Q: What does HSE06 give for the Cuᵢ defect in a-La₁₈.₁₈Si₁₈.₁₈O₆₃.₆₄ (mean over sites) (remark: this method failed its lab check; a learned potential made the glass)?
A: The charge-state transition level (+1/-1) referenced to the VBM is 4.47 eV and the charge-state transition level (+1/-1) under the CBM is 1.36 eV.

Q: What does r2SCAN with HSE06 band edges give for the In(Zn) defect in ZnInGaO₄ [R3m] (remark: further charges may be stable)?
A: The charge-state transition level (+1/0) referenced to the VBM is 2.98 eV.

Q: What does HSE06 give for the Zn(As) defect in LaZn₃As₃ [Pnma] (site 4c at 0.14 0.25 0.57)?
A: The charge-state transition level (+1/0) referenced to the VBM is 0.41 eV and the charge-state transition level (+1/0) under the CBM is 0.03 eV.

Q: What does HSE06 give for interstitial Se in Ge3SeS2 [P21/m] (remark: further charges may be stable)?
A: The charge-state transition level (0/-2) referenced to the VBM is 0.82 eV and the charge-state transition level (0/-2) under the CBM is 0.08 eV.

Task: estimate the HSE06 result for the Hᵢ defect in PtSi₃P₂ [P1].
Answer: charge-state transition level (+1/-1) referenced to the VBM 0.90 eV and charge-state transition level (+1/-1) under the CBM 0.12 eV

Task: estimate the HSE06 result for the Y(Si) defect in beta-Si₃N₄ [P6₃/m].
Answer: charge-state transition level (0/-1) referenced to the VBM 0.65 eV and charge-state transition level (0/-1) under the CBM 5.12 eV

Q: What does DD-RSH-CAM give for the Cr(Cu) defect in Cu₃POSe₃ [Cm] (site 4b at 0.17 0.28 0.59)?
A: The charge-state transition level (+1/0) referenced to the VBM is 1.12 eV and the charge-state transition level (+1/0) under the CBM is 0.60 eV.

Q: What does r2SCAN with HSE06 band edges give for the Asᵢ defect in Ag₂VO₂(AsO₄) [P1̄] (remark: further charges may be stable)?
A: The charge-state transition level (+3/+2) referenced to the VBM is 1.11 eV, the charge-state transition level (+3/+2) under the CBM is 1.79 eV, the charge-state transition level (+2/+1) referenced to the VBM is 1.74 eV and the charge-state transition level (+2/+1) under the CBM is 1.17 eV.

Task: estimate the HSE06 result for Cl on Si's site in diamond cubic Si [Fd-3m].
Answer: charge-state transition level (+2/+1) referenced to the VBM 0.22 eV, charge-state transition level (+2/+1) under the CBM 0.93 eV, charge-state transition level (+1/0) referenced to the VBM 0.77 eV and charge-state transition level (+1/0) under the CBM 0.37 eV

Q: What does HSE06 give for the O(Sb) defect in chalcopyrite CdSiSb₂?
A: The charge-state transition level (+1/-1) referenced to the VBM is 0.44 eV and the charge-state transition level (+1/-1) under the CBM is 0.50 eV.

Q: What does r2SCAN with HSE06 band edges give for a vanadium-on-bismuth antisite in orthorhombic BiVO₄ (remark: further charges may be stable)?
A: The charge-state transition level (+2/+1) referenced to the VBM is 1.68 eV, the charge-state transition level (+2/+1) under the CBM is 2.05 eV, the charge-state transition level (+1/0) referenced to the VBM is 2.39 eV, the charge-state transition level (+1/0) under the CBM is 1.35 eV, the charge-state transition level (0/-1) referenced to the VBM is 2.87 eV and the charge-state transition level (0/-1) under the CBM is 0.87 eV.

Q: What does HSE06 give for the Ga(Sn) defect in BaGaSnH [P3m1]?
A: The charge-state transition level (0/-1) referenced to the VBM is 0.25 eV and the charge-state transition level (0/-1) under the CBM is 0.57 eV.

Task: estimate the r2SCAN+rVV10 with HSE06 band edges result for the Mg(Cu) defect in AgCu₂NbSe₄ [P4̄2m] (remark: further charges may be stable).
Answer: charge-state transition level (0/-1) referenced to the VBM 1.89 eV and charge-state transition level (0/-1) under the CBM 0.13 eV

Q: What does HSE06 give for the Yᵢ defect in orthorhombic Y₂TiO₅ (remark: further charges may be stable)?
A: The charge-state transition level (+2/+1) referenced to the VBM is 4.06 eV and the charge-state transition level (+2/+1) under the CBM is 1.12 eV.

Task: estimate the r2SCAN with HSE06 band edges result for V on La's site in LaV2O6(IO3) [Pbcm].
Answer: charge-state transition level (+1/0) referenced to the VBM 2.27 eV, charge-state transition level (+1/0) under the CBM 1.68 eV, charge-state transition level (0/-1) referenced to the VBM 3.11 eV and charge-state transition level (0/-1) under the CBM 0.84 eV

Q: What does HSE06 give for the Fᵢ defect in TbSF [P4/nmm] (remark: 4f levels left out)?
A: The charge-state transition level (+1/-1) referenced to the VBM is 1.52 eV and the charge-state transition level (+1/-1) under the CBM is 0.66 eV.

Task: estimate the HSE06 result for the Ga(Cu) defect in CuCdGaS₃ [Cm] (remark: further charges may be stable).
Answer: charge-state transition level (+2/0) referenced to the VBM 1.25 eV and charge-state transition level (+2/0) under the CBM 0.17 eV

Task: estimate the HSE06 result for the Beᵢ defect in ZnBe₃Te₄ [P4̄3m] (remark: further charges may be stable).
Answer: charge-state transition level (+2/+1) referenced to the VBM 1.02 eV, charge-state transition level (+2/+1) under the CBM 1.69 eV, charge-state transition level (+1/0) referenced to the VBM 1.46 eV and charge-state transition level (+1/0) under the CBM 1.25 eV

Task: estimate the HSE06 result for the Hᵢ defect in ZnAs [Pbca].
Answer: charge-state transition level (+1/-1) referenced to the VBM 0.63 eV and charge-state transition level (+1/-1) under the CBM 0.28 eV

Q: What does DD-RSH-CAM give for the Bi(In) defect in InAs (remark: further charges may be stable)?
A: The charge-state transition level (+2/+1) referenced to the VBM is 0.17 eV and the charge-state transition level (+2/+1) under the CBM is 0.30 eV.

Task: estimate the DD-RSH-CAM result for the O(P) defect in IrP₂ [P2₁/c] (site 4e at 0.34 0.62 0.13) (remark: further charges may be stable).
Answer: charge-state transition level (+1/0) referenced to the VBM 0.49 eV, charge-state transition level (+1/0) under the CBM 0.45 eV, charge-state transition level (0/-1) referenced to the VBM 0.76 eV and charge-state transition level (0/-1) under the CBM 0.18 eV

Task: estimate the r2SCAN with HSE06 band edges result for the Cl(F) defect in RhF₃ [R3̄c].
Answer: charge-state transition level (+1/0) referenced to the VBM 0.09 eV

Task: estimate the HSE06 result for Mg on Al's site next to a vacancy of Al in rhombohedral LaAlO3 [R-3c] (remark: the host may rearrange around Mg_Al–v_Al(0); a level of Mg_Al–v_Al may be missing).
Answer: charge-state transition level (0/-2) referenced to the VBM 1.34 eV and charge-state transition level (0/-2) under the CBM 4.12 eV

Q: What does HSE06 give for the V(Si) defect in Cu₂BeSiTe₄ [I4̄2m] (remark: further charges may be stable)?
A: The charge-state transition level (-2/-3) referenced to the VBM is 0.75 eV and the charge-state transition level (-2/-3) under the CBM is 0.07 eV.